| Compound | Space group | Method | Atomic volume at 300 K with phonon contributions (r2SCAN+U) [Å3/atom] |
|---|---|---|---|
| trigonal Li$_2$MnTeO$_6$ | P$\bar{3}$1c, no. 163 | r2SCAN+U, at 300 K with vibrations | 10.51 |